Simulation summary

Task: estimate the HSE06+D3(BJ) result for YInSe3 (P3m1).
Answer: computed minimum direct band gap 1.490 eV

Task: estimate the GW (G0W0 from r2SCAN) result for Cu3TaS3Se (R3m) (on the lattice of Cu3VS3Se).
Answer: computed minimum direct band gap 2.886 eV

Experiment gives unstrained BAs (F-43m) a smallest direct gap of 4.12 eV (298 K, ellipsometry).
Task: estimate the LDA result for cubic boron arsenide (F-43m) (uniaxially strained by +1.6% along [110], zero transverse strain).
Answer: computed minimum direct band gap 3.131 eV

Q: What does rev-vdW-DF2 give for ordered Cs1.5Rb0.5PdTe2 (C2) (under 4 GPa pressure)?
A: The computed minimum direct band gap is 0.789 eV.